DFT results

| Formula | Symmetry | Case | Method | Remark | Result |
|---|---|---|---|---|---|
| C | Fd-3m | (Al_{C}–Mg_{C}) defect complex, charge +1, spin 1, about C3v symmetry, nucleus: C with 4 C at 1.49 to 1.55 Å, 1.49 Å from the atom with the most spin, mean of 3 alike | r²SCAN on HSE06 geometries | in a test radical the isotropic part was over 25% off the all-electron value | isotropic ¹³C hyperfine coupling constant -7.82 MHz; dipolar ¹³C hyperfine coupling constant T (A∥ = a_iso + 2T) 0.81 MHz |
| 4H-SiC | - | beryllium-for-silicon substitution paired with a vanadium-for-silicon substitution, 4H polytype, charge 0, spin 1/2, on the hexagonal site of Si and the quasi-cubic site of Si, about C1 symmetry, nucleus: C with 1 Be at 1.82 Å and 3 Si at 1.85 to 1.87 Å, 3.19 Å from the atom with the most spin | DD-PBE0 on HSE06 geometries | - | isotropic ¹³C hyperfine coupling constant 13.9 MHz; dipolar ¹³C hyperfine coupling constant T (A∥ = a_iso + 2T) 8.57 MHz; spin density integrated over the atom's Voronoi cell 0.079 electrons |